Simulation summary

Compound; Space group; Theory; Volume [Å³/atom]
NiGa4; Im-3m; DFT-r2SCAN; 16.9
Sr2Pt4Ga3Al; P-4m2; DFT-r2SCAN; 19.6
Rb2NaZnBi2; Ibam; r2SCAN+rVV10; 35.7
La2AgBi4; P-4m2; r2SCAN+rVV10; 30.8
Na2PaSnSe4; P2/m; r2SCAN+rVV10; 26.4
Mg2Ir2Ge3; C2/m; DFT-r2SCAN; 16.8
Gd2USe5; Pnma; DFT-r2SCAN; 25.1
Tl2(HF2)2F; P-1; DFT-r2SCAN; 15.5
CeP2Se6; P42/m; r2SCAN+rVV10; 28.2
PaBrCl3; C2/m; r2SCAN+rVV10; 27.4
SrAg2Ta2O7; Immm; DFT-r2SCAN; 13.9
PuP2H8Cl6; Fm-3m; r2SCAN+rVV10; 17.8